DFT results

breakup of surface-bound SiH3Br into an adsorbed SiH3 fragment and one bromine adatom on the scandium/silicon-terminated (010) face of ScSi (c the shortest axis, b the longest); harmonic transition-state theory on RPBE//rev-vdW-DF2 (remark: the saddle has no imaginary mode on a rigid slab; it probably has a faster way to split; the saddle is mainly another motion than the bond's breaking); log10 of the forward rate constant in s⁻¹ (200 °C) 11.9; log10 of the forward rate constant in s⁻¹ (300 °C) 12.0; log10 of the forward rate constant in s⁻¹ (400 °C) 12.0; log10 of the backward rate constant in s⁻¹ (300 °C, per site at unit coverages) -0.7; log10 of the reaction probability per collision from the gas (300 °C) 0.0